First-principles data

trigonal GeSi5C6 (P31m), -0.5% equibiaxial strain in (10-10) by PBE -> electron effective mass 0.37 m_e
tetragonal ordered Hf0.25Zr0.75Se2 (P-4m2) by PBEsol -> electron effective mass 0.52 m_e
rhombohedral Cs2LiGaCl6 (R-3m), lattice parameters set to Cs2LiScCl6 values by PBE -> electron effective mass 0.75 m_e
tetragonal ordered Cd0.8Zn0.2Se (I-4m2) by mBJ -> electron effective mass 0.17 m_e
monoclinic ordered GeS0.25Se1.75 (C2), +1.5% (010) biaxial strain, out-of-plane dimension fixed by PBE (remark: doubtful) -> electron effective mass 0.36 m_e
cubic Ti5SiN8 (F-43m), -2% equibiaxial strain in (001) by r2SCAN -> electron effective mass 0.30 m_e
Al6P5As (C222) by WC -> electron effective mass 0.31 m_e
Be3ZnO4 (Amm2) by PBE+U -> electron effective mass 0.46 m_e
CsRbCd2F6 (Fm-3m), -1% uniaxial strain along [111] by PBE -> electron effective mass 0.42 m_e
zircon-type ZrSiO4 by r2SCAN (remark: doubtful) -> electron effective mass 3.21 m_e
rhombohedral ordered Sc0.8In0.2N (R-3m), +2% equibiaxial strain in (0001) by LDA -> electron effective mass 0.38 m_e
trigonal TiSiC2 (P3m1), under 3 GPa pressure by LDA -> electron effective mass 0.89 m_e
monoclinic ordered Ge0.25Si0.75O2 (C2), under uniaxial strain of -0.8% in the [010] direction by PBEsol -> electron effective mass 0.60 m_e
orthorhombic YScInN3 (Cmcm) by PBEsol (remark: doubtful) -> electron effective mass 0.27 m_e
tetragonal Cs3Tl2Cl5 (P4/mmm) by PBEsol -> electron effective mass 0.45 m_e
Pb2HfSnO6 (I4mm), on the lattice of Pb2HfTiO6 by PBEsol+U -> electron effective mass 0.29 m_e